DFT results

Q: What does r²SCAN ΔSCF give for a Zn atom (neighbours O at 1.94, 2.00 and 2.00 Å; H at 1.61 Å; nearest metal Ga at 2.81 Å; 1.61 Å from the defect) at an O vacancy holding one H (charge -1; as H on metal; the missing O was bonded to 1 In, 1 Ga and 1 Zn; nearest metals In at 1.6 Å, Ga at 1.7 Å, Zn at 2.5 Å, Zn at 2.7 Å and Ga at 3.7 Å) in amorphous InGaZnO4 (remark: not checked against measurements; a learned potential made the glass; metals trap two of the electrons, and in HSE06 such forms are almost never as stable as charge +1; without the cell's charged background, about 0.2 eV higher per unit of positive charge)?
A: The Zn 2p binding energy relative to the average for zinc in the defect-free film is 0.26 eV.